First-principles data

Within vdW-DF-cx, In_Ga (site 3 of 3) in ordered Ga0.75Al0.25P0.75As0.25 (space group Pmm2, orthorhombic) (1 in 12) is found to have a calculated width of the largest electronic gap close to E_F of 1.373 eV and a calculated E_gap (HOMO-LUMO) of 1.373 eV.

Within DFT (PBEsol), a SrAuBi(1 1 0) slab (space group F-43m, cubic) (10.0 Å film) is found to have a γ_surf of 0.64 J/m^2.

a LaAu2GaSi(1 0 0) slab (space group P4/nmm, tetragonal) (10.8 Å film) was studied in PET-MAD-S 1.6 (machine-learned potential), where its γ_surf equals 1.15 J/m^2.

Within DFT (PBEsol), V_Ge[0] (site 1 of 4) in Sn3Ge4S3Te4 (space group Cm, monoclinic) (42-atom cell, from the pure elements) is found to have a ΔE_f of 0.49 eV.

A neutral Al-on-Se antisite in AlSeO4F (space group P-1) (28-atom cell, from the pure elements) was studied in r2SCAN meta-GGA (remark: doubtful), where its ΔE_f equals -0.49 eV.

Within optB88-vdW, a Ta4WRu(1 1 0) slab (space group P4/mmm, tetragonal) (4.5 Å film) is found to have an average DOS within approximately ±0.2 eV of the Fermi level of 1.379 states/eV per atom.

a Ba6Au2Al(1 0 0) slab (space group Fmmm, orthorhombic) (5.7 Å film) was studied in HISS (remark: doubtful: it includes the strain energy of another functional's geometry), where its γ_surf equals 0.35 J/m^2.

Within r2SCAN meta-GGA, W_Pd[0] (site 4 of 5) in WMnPd14 (space group P4/mmm, tetragonal) (32-atom cell) is found to have a mean radial displacement of the defect's first coordination shell (positive outward) of -0.008 Å and a largest displacement of a host atom of 0.060 Å.

Within DFT (PBEsol), K2PuCl6 (space group C2/m) is found to have a maximum site-projected spin moment of 3.951 μB.

Within r2SCAN meta-GGA, Li substituting for Pd (next to 2 Mn, 2 Ni and 8 Pd) in MnPd6Ni (space group P4/mmm) (1 in 24) (remark: doubtful: the cells may be in different spin or electronic states, so their differences needn't come from the stated change) is found to have a relative change in volume per atom of -0.307 %.

V_Cd[0] (site 1 of 6) in Cd6ZnS2Se5 (space group R3m, rhombohedral) (42-atom cell) was studied in HSE06 hybrid DFT (remark: doubtful: the moment doesn't fit the electron count, so bands are partly filled on this k-mesh), where its calculated width of the largest electronic gap close to E_F equals 1.164 eV, its calculated E_gap (HOMO-LUMO) equals 0.000 eV, its net magnetic moment of the simulation cell (spin only) equals 1 μB and its maximum site-projected spin moment equals 0.176 μB.

Al_Sr[0] in Sr2Pt4AlSi3 (space group P-4m2, tetragonal) (30-atom cell, from the pure elements) was studied in HSE06 hybrid DFT (remark: doubtful: it includes the strain energy of another functional's geometry), where its ΔE_f equals 2.85 eV.

Within r2SCAN meta-GGA, ordered AlAs0.75P0.25 (space group Pm-3m, cubic) is found to have a mixing energy relative to AlAs and AlP in the Fm-3m structure of 13.27 meV/atom.

Zn substituting for In in rock-salt InN (space group Fm-3m) (1 in 16) was studied in DFT (PBEsol), where its average DOS within approximately ±0.4 eV of the Fermi level equals 0.316 states/eV per atom.

Within HSE06 hybrid DFT, a VIrCuGa(1 1 0) slab (space group F-43m, cubic) (6.3 Å film) is found to have an average DOS within approximately ±0.2 eV of the Fermi level of 0.538 states/eV per atom.

Ge substituting for Sn in L12 Pt3Sn (space group Pm-3m) (1 in 8) was studied in rMS-RPBEl (remark: doubtful: it includes the strain energy of another functional's geometry), where its substitutional energy equals 0.65 eV.

Within MACE-MPA-0+D3(BJ) (machine-learned potential), Sb substituting for Hf in 1T-HfSe2 (space group P-3m1) (1 in 9) is found to have a substitutional energy of 3.89 eV.

Within r²SCAN+D3(BJ)-ATM+SOC, a ScGa2N3(0 1 0) slab (space group Cmc21, orthorhombic) (8.6 Å film) (remark: doubtful: it includes the strain energy of another functional's geometry) is found to have a γ_surf of 1.86 J/m^2.

Ga_Ti in HfTiN2O (space group I4mm, tetragonal) (1 in 5) was studied in HSE06 hybrid DFT, where its calculated width of the largest electronic gap close to E_F equals 2.615 eV and its calculated E_gap (HOMO-LUMO) equals 0.000 eV.

A neutral S-on-Se antisite in CdHgSSe (space group Pmn21) (32-atom cell, from the pure elements) was studied in HSE06 hybrid DFT, where its ΔE_f equals 0.00 eV.

V_Pt[0] (site 2 of 3) in SnPt3Se8 (space group P2/m, monoclinic) (24-atom cell, from the pure elements) was studied in rVV10 (remark: doubtful: the cell, or its vacuum, may be too small for this result), where its ΔE_f equals 3.15 eV.

Within r2SCAN meta-GGA, Te_S in BiGaO2S (space group P4mm, tetragonal) (1 in 6) is found to have a calculated width of the largest electronic gap close to E_F of 1.437 eV and a calculated E_gap (HOMO-LUMO) of 1.437 eV.

Within r2SCAN meta-GGA, Si substituting for C in Hf6C (space group P-31m) (1 in 4) (remark: doubtful) is found to have a substitutional energy of 2.86 eV.

Sc3Rh4Cu (space group R-3m, rhombohedral) was studied in r2SCAN meta-GGA, where its average DOS within approximately ±0.2 eV of the Fermi level equals 0.390 states/eV per atom.

Within HSE06 hybrid DFT, Al_Zn (next to 1 Ca, 1 Pd and 12 Zn) in CaPdZn11 (space group P-1, triclinic) (1 in 22) is found to have an average DOS within approximately ±0.4 eV of the Fermi level of 0.281 states/eV per atom.

a La2AlSi(0 1 0) slab (space group Amm2, orthorhombic) (11.2 Å film) was studied in DFT (PBEsol), where its average DOS within approximately ±0.2 eV of the Fermi level equals 1.002 states/eV per atom.

Within r2SCAN meta-GGA, an Au4Ag5(1 1 0) slab (space group I4/mmm, tetragonal) (6.1 Å film) (remark: doubtful: the k-mesh, or the interpolation on it, may be too coarse) is found to have an average DOS within approximately ±0.2 eV of the Fermi level of 0.316 states/eV per atom.

a Ti2Se3(0 1 0) slab (space group P21/m, monoclinic) (3.5 Å film) was studied in GAM (remark: doubtful: it includes the strain energy of another functional's geometry), where its γ_surf equals 0.18 J/m^2.

The (010) surface of YNbO4 (space group P2/c) (10.8 Å film) was studied in HSE06 hybrid DFT, where its average nearest-neighbour interatomic distance equals 1.922 Å, its separation of the film's two opposite outermost atomic planes equals 10.12 Å and its shortest interatomic distance d_min equals 1.820 Å.

Within HSE06 hybrid DFT, a neutral Cu vacancy (next to 8 Al and 2 Ir) in RuIrCu2Al8 (space group P422) (48-atom cell, from the pure elements) (remark: doubtful: it includes the strain energy of another functional's geometry) is found to have a ΔE_f of 1.04 eV.

Within r2SCAN meta-GGA, S substituting for Te in Mg2AgAlTe4 (space group I-42m) (1 in 20) is found to have a lattice parameter a of 6.396 Å, a lattice parameter c of 12.38 Å, an avg. dopant–NN distance (4 neighbors) of 2.490 Å and a relative change in volume per atom of -1.908 %.

Nb12Ga6BC5 (space group P-31m, trigonal) was studied in r2SCAN meta-GGA, where its enthalpy of formation equals -0.63 eV/atom.